Calculated properties

Task: estimate the DFT-r2SCAN result for nickel palladium hydride (NiPdH) (space group P4/mmm).
Answer: D_calc 9.73 g/cm^3, energy relative to competing phases 136 meV per atom, E_coh per atom 3.63 eV per atom and DOS at the Fermi level 0.70 per eV per atom